Mn2CsFrBr6 in P-6m2 | hybrid DFT (HSE06) (remark: not the ground state; doubtful: it includes the strain energy of another functional's geometry) | FrMnBr3–CsMnBr3 mixing energy (P63/mmc endmembers as reference): 0.898 meV/atom